Calculations on H2O* → OH* + H* on Cp-precovered Ir(111) (1.9 Cp/nm²) (1.61 nm² cell) with rev-vdW-DF2 (remark: this method missed its lab check on clean surfaces' barriers; the layer rearranges into a lower form than its reference; the layer has a lower arrangement that the search missed; counts from the reactant's rearranged layer; the top may be too high, as its layer is in a higher form than the reactant's) yield an E_a from the adsorbed reactant of 0.75 eV.